Computed values

[DFT (r2SCAN)] Sc4Hf2Tc3Al3 (P-3m1, trigonal), (10-11) facet: work function = 3.58 eV
[DFT (r2SCAN)] Pd5Ag2Au5 (P-4m2, tetragonal), (112) facet: work function = 5.02 eV
[r2SCAN+rVV10] WTe5 (Cmcm, orthorhombic), (013) facet: work function = 4.53 eV
[r2SCAN+rVV10] Sc2Cd2O (P-3m1, trigonal), (01-13) facet: work function = 3.56 eV